First-principles data

Formula  System  Functional  Remark  Result
(111) face of silicon with one hydrogen atom chemisorbed on each outermost atom  band of the symmetric C-H stretch of CH3 bonded to N (3 modes per cell) at the reacting site after the step Si-H* + Hf(NEtMe)4 → Si-Hf(NEtMe)3* + HNEtMe, 1.2 nm² cell  PBEsol  the product may have lower forms  mean internuclear distance r of the bonds taking part in the stretch 1.112 Å
amorphous SiO2 with 4.1 OH per nm²  band of the C-H stretch of CH3 bonded to N (one mode per cell) at the reacting site after the step O-H* + SiMe3(NMe2) → O-SiMe2(NMe2)* + CH4, 1.5 nm² cell  rev-vdW-DF2  one small patch, and a learned potential made the glass; the product may have lower forms  mean internuclear distance r of the bonds taking part in the stretch 1.104 Å
β-Si3N4(0001) covered with NH2 (6.0 nm⁻²) and NH (6.0 nm⁻²)  band of the N-H stretch of hydrogen-bonded NH bonded to Hf and Si (one mode per cell) at the reacting site after the step N-H* + HfCp(NMe2)3 → N-Hf(C5H5)(NMe2)2* + HNMe2, 1.5 nm² cell  r²SCAN+rVV10  the product may have lower forms  mean internuclear distance r of the bonds taking part in the stretch 1.026 Å; Cartesian interatomic force constant along the bond 36.5 eV/Å²; hydrogen-bonding distance r(H···N) 2.08 Å